Calculated properties

Compound  Symmetry  Case  Theory  Result
lithium barium niobium nitride (Li3Ba2NbN4)  C2/c  -  r2SCAN  net magnetization 0.00 Bohr magnetons per atom
Bi4GeSe4  P-3m1  -  Meep, on r²SCAN+D4  ER of the wire-grid polarizer (WGP) at 193 nm 2.0 dB; wire-grid transmittance T at λ = 193 nm 16 %
B1 Hf4 N2  Cmcm  -  r2SCAN  calculated energy band gap 0.00 eV
TaNbCu2Al2  Amm2  (100) surface  r2SCAN  surface energy per unit area 2.28 J/m²
Ga2 O7 Si2  P2_1/c  -  r2SCAN  density 4.24 g/cc; ΔE vs. competing phases 32 meV/atom; cohesive energy 5.74 eV atom⁻¹
Hf6RePb2 intermetallic  P-62m  -  r²SCAN+rVV10  intermediate principal plasma energy normalized to the largest 0.44; solar absorptance α_s (flat surface) 46 %; T_vis (daylight, 10 nm thick film) 25 %; localized surface plasmon resonance quality factor −ε_1/ε_2 at 633 nm 0.00; optical reflectance for 633 nm light 50 %; reflectance difference between polarizations at 633 nm 6 points
iron(III) titanate (Fe2TiO5)  C2/c  -  r2SCAN  net magnetization 0.00 Bohr magnetons per atom
BaGa2As2  P21/c  -  HSE06  calculated energy band gap 1.75 eV
HgAl2Te4  I-4  -  r2SCAN  bulk modulus K 31 GPa
magnesium zinc sulfide (MgZn2S3)  Cc  -  HSE06  calculated energy band gap 3.73 eV
gadolinium(III) oxide (Gd2O3)  Ia-3  temperature: 300  r2SCAN  four-phonon contribution to the total scattering rate of heat-carrying phonons at 300 K (BTE, r2SCAN) 2.5 %; cutoff MFP giving half of the total lattice thermal conductivity at 300 K by the BTE with the r2SCAN meta-GGA 117.2 nm
silver cadmium antimonide (AgCdSb)  F-43m  -  r²SCAN+rVV10  E_f 0.01 eV atom⁻¹